SrCaAg3 [Cmcm], (001) surface, 9.3 Å film by HSE06 → density of states within about 0.2 eV of the Fermi energy 0.434 states/eV per atom
Pb3S2Se [P21/m, no. 11], (010) surface plane, 9.0-Å-thick slab by r²SCAN (remark: doubtful: the cells may differ in a second way, such as a distortion that only some of them made, so their differences needn't come from the stated change) → mean nearest-neighbour distance 2.828 Å, shortest interatomic contact 2.727 Å
Ruddlesden-Popper Ba2O4Zr [I4/mmm, no. 139] by DD-r2SCANH → theoretical width of the largest electronic gap close to E_F 5.649 eV, theoretical energy gap between occupied and unoccupied states 5.649 eV
Cu2SeSiTe2 [Cmc21, no. 36], (010) surface plane, 10.5-Å-thick slab by PBEsol → surface energy σ 0.2 J/m2
Na3SbCo2O6 [C2/m], (010) surface, 13.6 Å film by BLYP → maximum site-projected spin moment 2.578 Bohr magnetons
La-Y-Ga compound La4YGa5 [P4/mmm, no. 123], (110) surface plane, 5.2-Å-thick slab by PBEsol → surface energy σ 0.9 J/m2
Pt-Cu compound PtCu3 [I4/mmm, no. 139], (100) surface plane, 9.3-Å-thick slab by HSE06 → theoretical E_gap 0.0 eV [experiment: bulk PtCu3 (disordered fcc (A1), Fm-3m): band gap = 0 eV (metallic, no gap)]
Bi2Eu3F4S4 [I4/mmm, no. 139], ultrathin sheet, 1 monolayer by HSE06+D3(BJ) → workfunction 3.3 eV
CaYRh4Ge4 (calcium yttrium rhodium germanide) [P4/mmm, no. 123], point defect Sc_Y, 1 of 4 replaced by r2SCAN+D3(BJ)-ATM → substitution energy 0.8 eV
WMoCrC3 (tungsten molybdenum chromium carbide) [Amm2, no. 38] by SevenNet-l3i5 (machine-learned potential) → bulk modulus B_0 376 GPa
Pd-Ni-In compound Pd6NiIn5 [Immm, no. 71], (001) surface plane, 12.9-Å-thick slab by r²SCAN → surface energy σ 0.8 J/m2
zinc indium sulfide, point defect Cd_In (4-fold site) in a sheet, 1 of 8 replaced by r²SCAN → a-axis lattice constant 3.856 Å, thickness between the outermost atoms 9.506 Å, average distance from the impurity site to the 4 nearest atoms 2.508 Å, per-atom area change ΔA/A_0 -1.492 %
beta-nickel monoaluminide, point defect Pd_Al, 1 of 16 replaced by r²SCAN → density of states within about 0.4 eV of the Fermi energy 0.443 states/eV per atom
LaIrGe2 (lanthanum iridium germanide), (001) slab, approximately 9 Å thick, with Cu on the outermost Ir sites by r²SCAN → density of states within about 0.2 eV of the Fermi energy 0.476 states/eV per atom
Mg3CuAl3Ge2 (magnesium copper aluminum germanide) [P-62m, no. 189], (10-10) surface plane, 5.8-Å-thick slab by r2SCAN+D3(BJ) (remark: doubtful) → workfunction 4.2 eV
CaAs [P-62m], (10-10) surface, 11.3 Å film by BEEF-vdW → density of states within about 0.2 eV of the Fermi energy 0.280 states/eV per atom